crystal	space group	system	method	remark	result
MgRu2S3	I4/mmm	-	DFT-r2SCAN	-	magnetization M 0.0 μB per atom
Zn₃Pt₄Ge₄	R-3m	-	DFT-r2SCAN	-	density 11.28 g/cm3; energy above the convex hull of competing phases 31 meV per atom; E_coh 4.27 eV/atom; Fermi-level density of states 0.33 per eV per atom
RhNi₆Zr₂	C2/m	(26-1)-oriented surface	DFT-r2SCAN	-	surface energy γ 2.2 J m-2
Ni4Cu7Zn	P63	-	DFT-r2SCAN	-	density 9.23 g/cm3; energy above the convex hull of competing phases 28 meV per atom; E_coh 3.96 eV/atom; Fermi-level density of states 0.50 per eV per atom
GeSiTe	Cmcm	-	r2SCAN+D4	-	bulk elastic modulus 34 GPa
BiSb₄Te₂	P-3m1	-	r2SCAN+D4	-	average volume per atom 33 Å³/atom
In₂LiSbTe₂	I-4m2	-	r2SCAN+rVV10	-	magnetization M 0.0 μB per atom
HfTa7O20	P1	-	DFT-r2SCAN	-	calculated E_gap 0.6 eV
CaFe2O4-type La₂BaO₄	-	-	DFT-HSE06	-	average volume per atom 18 Å³/atom
Sc(O2)(OH)·3H2O	Cm	-	r2SCAN+rVV10	-	magnetization M 0.0 μB per atom
Bi₃Sb₂Br₂F₁₃	Cc	-	DFT-HSE06	-	calculated direct gap E_g^dir 4.84 eV; calculated E_g (with SOC) 3.69 eV
Pa₃NaO₈	R-3m	-	r2SCAN+rVV10	-	density 8.68 g/cm3; E_coh 7.36 eV/atom
AlCoMn₂C	P4/mmm	-	DFT-r2SCAN	-	density 5.91 g/cm3; energy above the convex hull of competing phases 138 meV per atom; E_coh 4.60 eV/atom; Fermi-level density of states 0.55 per eV per atom
NaCl-type calcium selenide	-	-	DFT-r2SCAN	-	elastic shear modulus 36 GPa; E 88 GPa
Zr₂TlAsSe₂	R-3m	(0001)-oriented surface	r2SCAN+rVV10	-	surface energy γ 0.4 J m-2
Ni₈La₃CsGe₈	P2/c	-	DFT-r2SCAN	-	E_form -0.6 eV/atom
AlSc₃Mn₂Mg₂Li₄O₁₂	P2	-	r2SCAN+U	-	E_form -3.0 eV/atom
AgTa2F12	P-1	-	DFT-HSE06	-	calculated E_gap 3.2 eV
Sn₂MgSrO₆	P4₂/nmc	-	DFT-HSE06	-	calculated direct gap E_g^dir 3.94 eV
Zr5Ge4	R3	-	DFT-r2SCAN	-	density 6.77 g/cm3; energy above the convex hull of competing phases 138 meV per atom; E_coh 5.67 eV/atom; Fermi-level density of states 0.64 per eV per atom
thulium tantalate	P2/c	(010)-oriented surface	DFT-r2SCAN	-	surface energy γ 0.8 J m-2
Ga₃MoTi₅	P6₃/mcm	-	DFT-r2SCAN	-	E_form -0.4 eV/atom
Al₉Co₂La	P6/mmm	(0001)-oriented surface	DFT-r2SCAN	perhaps lowered by a distortion	surface energy γ 0.9 J m-2
Ni₂WTa₃N	I4₁/amd	(213)-oriented surface, no spin	DFT-r2SCAN	-	surface energy γ 3.1 J m-2